formula & space group & case & functional & result \\
\hline
Ta5Pd & P4/mmm & (110) surface, 9.3 Å film & HSE06 & workfunction 4.7 eV \\
monoclinic RhNiCu₂ (010) & No. 12 & 5.1-Å-thick slab & r²SCAN & magnetization M 0.4 μ_B/atom \\
monoclinic Zn₂SnSi₂O₈ & No. 12 & neutral vacant O site (site 3 of 4), 26-atom supercell & HSE06 & calculated largest eigenvalue gap in the neighborhood of the Fermi level 3.274 eV; calculated energy gap between occupied and unoccupied states 3.274 eV \\
Ba2Nb2O7 & C2/m & (110) surface, 6.2 Å film & HISS+SOC & valence band maximum below the vacuum level 7.7 eV \\